First-principles data

Compound; Symmetry; Method; Result
BaRh2P2; I4/mmm; r2SCAN; "calculated density 6.78 g/cm3; E_hull (compound itself excluded from the hull) -95 meV atom⁻¹; cohesive energy (E_coh) 5.04 eV/atom; total DOS at the Fermi energy 0.65 per eV per atom"
WCoSi; P4122; r2SCAN; formation energy from the elements -0.33 eV/atom
NaBaP; P-62m; r2SCAN; r2SCAN-calculated ε_inf 7.31
gadolinium fluorosulfide; P4/nmm; r2SCAN; "shear modulus 58 GPa; elastic modulus (E) 149 GPa"
NaMn2AsS; I41md; r2SCAN; "altermagnetic (AM) stabilisation energy ΔE = min(E_non-AM) − min(E_AM) 0.5 meV per magnetic atom; average altermagnetic (AM) splitting of opposite-spin bands 0.337 eV; max. AM spin splitting 0.77 eV"
sulvanite-type Cu3TaSe4; P-43m; the Bethe-Salpeter equation (on r2SCAN's bands); "BSE-calculated electron–hole binding energy of the lowest-lying spin-singlet exciton 0.382 eV; exciton singlet–triplet splitting 164.8 meV"
K4BeP2; R-3m; LAK; magnetic moment per atom 0.00 μ_B/atom
Ca(ClO4)2·4H2O; Fddd; r2SCAN+D3; magnetic moment per atom 0.00 μ_B/atom